Simulation summary

monoclinic hafnia (P2_1/c, monoclinic), Rh atom occupying a Hf lattice site, charge 0, spin 1/2, about C1 symmetry, nucleus: Hf with 7 O at 2.04 to 2.25 Å, 3.85 Å from the atom with the most spin by r2SCAN on HSE06 geometries => Voronoi atomic spin population ρ 0.004 electrons
4H-silicon carbide, Ti atom occupying a Si lattice site paired with a N atom occupying a C lattice site, 4H polytype, charge 0, spin 1/2, on the hexagonal site of C and the quasi-cubic site of Si, about Cs symmetry, nucleus: Si with 4 C at 1.85 to 1.91 Å, 3.22 Å from the atom with the most spin by PBEsol on HSE06 geometries => Voronoi atomic spin population ρ 0.013 electrons